At the r²SCAN+rVV10 level, Al4Cu (I4/mmm) shows a theoretical band gap of 0.00 eV.

At the r²SCAN level, the BaSb2Zn2 (11-20) surface (P-3m1) (4.5 Å slab) shows a surface energy σ of 0.39 J m-2.